compound  symmetry  case  theory  remark  result
aqueous cleavage of the Ga-N bond of [Ga(OH)3-NH2]⁻ (a cluster model of GaN in an alkali) by acid hydrolysis with H3O⁺  -  3 further explicit waters, etchant at 1 mol/L, hydrolysis  r2SCAN-D4/SMD//B3LYP-D4  this method missed its lab check; the metal has fewer neighbors than in many solids, so may react far more easily than its film; the metal may hold too few waters; ωB97M-V's barriers on metals are below measured ones  ΔG‡ at 25 °C (maximum rise in G from the reactants or any prior minimum) 36.5 kJ mol⁻¹; lg(k/s⁻¹) per bond from Eyring theory at 25 °C and c(etchant) = 1 mol/L 6.4
step in which adsorbed RuCl2(CO)3 and adsorbed AlH3 react to give adsorbed RuCl(CO)3 and adsorbed AlH3Cl on Al-terminated RuAl(100)  -  -  harmonic transition-state theory on optB88-vdW//rev-vdW-DF2  the same calculation in rev-vdW-DF2 missed its lab check on barriers; no saddle, as the path falls straight to the products  log10 of the forward rate constant in s⁻¹ at 200 °C, per site at unit coverages 9.8; log10 of the forward rate constant in s⁻¹ at 300 °C, per site at unit coverages 10.2; log10 of the forward rate constant in s⁻¹ at 400 °C, per site at unit coverages 10.6; log₁₀(k_−1/s⁻¹), reverse step, per site with θ = 1 for each reacting adsorbate, T = 300 °C 2.8
pristine Cu(111)  -  one impact of a neutral 5 eV H atom, incident along the normal, on a line that passes 0.71 Å from Cu at the top and 1.90 Å from Cu at the top, slab at 0 K, depths below the host's highest atom, negative above it  r2SCAN molecular dynamics  the total energy wasn't well conserved; one trajectory, not a mean; leaves out the loss to the electrons, which may be larger  kinetic energy of the impinging particle at a simulation time of 9.8 fs 6.06 eV; kinetic energy of the impinging particle at a simulation time of 11.7 fs 5.66 eV; kinetic energy of the impinging particle at a simulation time of 13.5 fs 6.56 eV; kinetic energy of the impinging particle at a simulation time of 15.9 fs 3.56 eV; kinetic energy of the impinging particle at a simulation time of 17.9 fs 6.85 eV; kinetic energy of the impinging particle at a simulation time of 19.6 fs 6.12 eV
tetragonal rutile tin dioxide  -  substitutional Ti on the Sn site, charge +1, spin 1/2, about C2v symmetry, nucleus: Sn with 6 O at 2.02 to 2.20 Å, 2.2 Å from the atom with the most spin, mean of 2 alike  PBEsol on HSE06 geometries  -  spin-up minus spin-down electron count in the atom's Voronoi cell -0.005 electrons
amorphous Ga-Zn-O with Ga:Zn = 2:1  -  Ga atom (bonded to 4 O; 3.69 Å from the defect) at an O vacancy holding one H (charge +1; as H on metal; the missing O was bonded to 3 Ga; nearest metals Ga at 1.8 Å, Ga at 2.0 Å, Ga at 2.3 Å, Zn at 3.2 Å and Ga at 3.3 Å)  r²SCAN  such values missed their lab check; a learned potential made the glass; the sign means little, as η is near 1  ⁷¹Ga quadrupolar coupling constant C_Q -10.4 MHz; quadrupolar asymmetry parameter η_Q 0.91
surface decomposition of SiCl2I* to SiCl2* + I* on the Si termination of NbSi2(10-12)  -  -  rev-vdW-DF2  this method missed its lab check  energy barrier for the surface reaction from the adsorbed initial state 0.08 eV
silicon on Mo sites in the tetragonal MoSi2(110) / Ta-terminated WC-type TaN(0001) coincidence interface  -  one antisite atom per 0.71 nm², matched at 4:9 surface cells, rotated by 0.1°, TaN strained by 2.8% and 2.5%  r²SCAN  not checked against measurements; an idealized interface, with no sites tried inside the TaN  ΔE_seg for the lowest-energy segregation site, bulk MoSi2 substitutional reference (negative = attractive) -4.16 eV
hydrogenated a-SiCN containing 21 atom % H (Si46N32C26H28 supercell)  -  reaction Si-N + H2O → Si-OH + H-N of one molecule with one Si-N bond, at one 1.79 Å bond picked for a low transition state and for a low product, with the attacked Si bonded to 1 H and 3 N, and the leaving N to 3 Si at angles of 89° and 120° to the bond  r2SCAN+rVV10  this method missed its lab check on reaction energies; the glass is a bond-switching model; this glass's gap and easiest reactions may be those of defects  reaction Gibbs energy at 25 °C and 1 bar partial pressure of each gas -1.24 eV; reaction Gibbs energy at 400 °C and 1 bar partial pressure of each gas -0.63 eV; reaction Gibbs energy at 900 °C and 1 bar partial pressure of each gas 0.14 eV
O vacancy near the interface of La-doped HfO2/SiO2 on Si(001)  -  0.2 Å into the amorphous HfO2 from interface 2, the first interface of SiO2 with HfO2, total charge 0, reaction: the O vacancy + H2 → 2 H on its cations  HSE06  one path at one site in one model; the bonds that change differ from those named; not checked against measurements  energy of the initial state with respect to the neutral site plus free H2 0.69 eV; energy of the transition state with respect to the neutral site plus free H2 0.98 eV; final-state energy relative to the isolated neutral site and gas-phase H2 0.31 eV
polar orthorhombic (Pca21) HfO2 with Ca on 3.12% of the cation sites and compensating vacancies on 1.56% of the O sites  -  (001) film at -1% biaxial strain, one quasi-random Hf31CaO63 cell, lowest unconstrained path found for polarization reversal in 32 formula units  r2SCAN+rVV10  -  V‡ per cation site 32.97 Å^3; calculated electronic band gap (at the transition state) 4.16 eV
amorphous In-Ga-Zn oxide (In:Ga:Zn = 3:1:2)  -  O atom (bonded to 2 In and 1 Ga; 3.60 Å from the defect) at interstitial H (charge +1; as a hydroxyl; nearest metals Ga at 2.4 Å, In at 2.6 Å, In at 2.6 Å, Zn at 2.7 Å and In at 2.8 Å)  HSE06 on r2SCAN geometries  such values missed their lab check; a learned potential made the glass  C_Q(¹⁷O) 5.87 MHz
calcium–thallium neutral-atom pair in isolation  -  lowest electronic state found  scalar-relativistic r2SCAN  -  energy of the second-lowest electron configuration found relative to the lowest at r = 0.3 Å 0.57 eV; energy of the second-lowest electron configuration found relative to the lowest at r = 0.35 Å 0.55 eV; energy of the second-lowest electron configuration found relative to the lowest at r = 0.45 Å 0.43 eV; energy of the second-lowest electron configuration found relative to the lowest at r = 0.5 Å 0.12 eV; energy of the second-lowest electron configuration found relative to the lowest at r = 0.6 Å 0.64 eV; energy of the second-lowest electron configuration found relative to the lowest at r = 0.8 Å 0.78 eV
tungsten disilicide (WSi2)  I4/mmm  substitutional Na on the W site, rich limits set by the pure elements or spontaneous vacancies, ignoring other compounds  optB86b-vdW on r2SCAN geometries  not checked against measurements; may not be converged with the cell's size  Na impurity formation energy in the W-rich limit, referenced to bulk Na 3.91 eV; Na impurity formation energy in the Si-rich limit, referenced to bulk Na 2.99 eV
gas-phase reaction GeCl2(py) → GeCl2 + pyridine  -  py: pyridine  CCSD(T)//PBE0-D3(BJ)  not checked against measurements  bond dissociation enthalpy (BDE) at 298 K 95.0 kJ mol⁻¹
a single O adatom on bare β-Si3N4(0001)  -  -  transition-state theory on HSE06//r2SCAN+rVV10 with r2SCAN+rVV10's prefactor  the same calculation in r2SCAN+rVV10 missed its lab check on barriers; the surface is metastable, as it has a lower form  site-to-site jump frequency per path along the easiest direction at 25 °C 5.7e-11 s⁻¹; site-to-site jump frequency per path along the easiest direction at 100 °C 2.6e-06 s⁻¹; site-to-site jump frequency per path along the easiest direction at 250 °C 0.54 s⁻¹; site-to-site jump frequency per path along the easiest direction at 400 °C 480 s⁻¹
a-InGaZnO (In:Ga:Zn = 1:1:2)  -  In atom (neighbours O at 2.09, 2.11, 2.16, 2.20 and 2.21 Å; nearest metal In at 3.03 Å; 6.34 Å from the defect) at an O vacancy holding one H (charge 0; as H on metal; the missing O was bonded to 2 Ga and 1 Zn; nearest metals In at 1.9 Å, Zn at 2.2 Å, Ga at 2.7 Å, In at 3.0 Å and Ga at 3.1 Å)  LAK on r2SCAN geometries  not checked against measurements; a learned potential made the glass; it may ionize in a larger cell; the isotropic part lacks core polarization; this form is never the stable one in HSE06  isotropic hyperfine interaction with the indium-115 nucleus 48.6 MHz; principal hyperfine parameter A_ii of ¹¹⁵In (smallest in magnitude) 48.1 MHz; ¹¹⁵In A-tensor principal value (middle by absolute value) 48.1 MHz; A_max(¹¹⁵In) (hyperfine principal value of largest magnitude) 49.5 MHz
low-density amorphous InGaZnO4 (5.24 g/cm³)  -  Ga atom (neighbours O at 1.83, 1.85 and 1.93 Å; H at 1.57 Å; nearest metal Ga at 2.99 Å; 1.57 Å from the defect) at an O vacancy holding two H (charge 0; as two H on metals; the missing O was bonded to 2 Ga and 1 Zn; nearest metals Zn at 1.7 Å, Ga at 2.0 Å, Ga at 2.7 Å, Zn at 2.8 Å and Zn at 3.5 Å)  LAK ΔSCF on r2SCAN geometries  not checked against measurements; a learned potential made the glass; includes a lasting rearrangement of the glass  Ga 2p core-level binding energy shift relative to the Ga average in the defect-free film 0.22 eV
otherwise hydrogen-terminated Si(001) 2x1 surface  -  reaction Si2H6(g) → SiH3* + SiH3* (dissociative adsorption; SiH3 goes to the P atom and SiH3 to the Si atom) at the two atoms of one dimer (bare Si and bare P), 2.36 nm² cell  transition-state theory on rev-vdW-DF2//r2SCAN+rVV10  r2SCAN+rVV10 missed its lab check on barriers  log10 of the rate coefficient in s⁻¹ for crossing the barrier out of the adsorbed state at 800 °C 10.3; log10 of the rate coefficient in s⁻¹ for crossing the barrier out of the adsorbed state at 1000 °C 10.7
wurtzite AlN with Gd on 8.33% of the cation sites  -  (0001) film at -2% biaxial strain, one quasi-random Al44Gd4N48 cell, uniform polarization reversal through the layered hexagonal structure  r²SCAN  the same calculation in r2SCAN+rVV10 missed its lab check; real films switch at far lower fields  intrinsic coercive field from max. dE/dP along the path, forward switching 46.7 MV/cm; intrinsic E_c from the steepest slope of the path (backward) 46.4 MV/cm
shorted FeCAP made of (001)-oriented Pca21 HfO2 and Ag(111) electrodes  -  8 cation planes thick, fcc Ag strained to fit the film, abrupt single-domain model, polarization counted from cubic fluorite, planes counted from the interface that the polarization points away from  r2SCAN+rVV10  not checked against measurements  DOS at the Fermi level in cation layer 1 0.016 per eV per cation; DOS at the Fermi level in cation layer 2 0.0014 per eV per cation; DOS at the Fermi level in cation layer 3 8.9e-05 per eV per cation; DOS at the Fermi level in cation layer 4 9.9e-06 per eV per cation; DOS at the Fermi level in cation layer 5 3e-05 per eV per cation; DOS at the Fermi level in cation layer 6 0.00034 per eV per cation
the reaction AlClI3* → AlI3* + Cl* on Al-terminated γ-TiAl(110)  -  -  rev-vdW-DF2  the saddle has no imaginary mode on a rigid slab; a reactant or product has no intact minimum; further bonds break past the saddle  length of the breaking Al-Cl bond in the transition state 2.99 Å; total net Bader charge of the adsorbed species in the TS geometry -2.03 e; ZPE(TS) − ZPE(reactant state) 0.00 eV
polar orthorhombic (Pca21) HfO2 with In on 12.5% of the cation sites and Ta on 12.5% of the cation sites  -  stress-free, one quasi-random Hf24In4Ta4O64 cell, single domain, axis 1 the long one and 3 along the polarization as counted from fluorite  r²SCAN  not checked against measurements  C44 91 GPa; C55 81 GPa; C66 124 GPa
α-aluminum oxide  R-3c  H-C pair (H_i–C_O), charge +1, C1 symmetry, local vibrational mode: the 2nd highest of 3, a bend or wag of H across its bond to C  RPBE at r2SCAN's lattice  -  harmonic vibrational frequency 1243 cm-1
hydroxyl-covered wurtzite-type ZnO(0001) bearing 5.6 bridge-bonded OH groups per square nanometer  -  O atom (bonded to H and C, and to Zn of the surface; donating an H bond to O) of intact adsorbed MeOH, coverage 0.92 per nm²  PBEsol ΔSCF on r2SCAN+rVV10 geometries  the slab has an unscreened polarization field; the slab's own field lowers the top's lines by roughly 0.2 eV against the substrate's; a bond of the surface opens  O 1s XPS peak position on a binding-energy scale zeroed at the adsorbate-free surface's vacuum level and calibrated with one measured line 536.03 eV; XPS chemical shift of O 1s from the substrate component 2.50 eV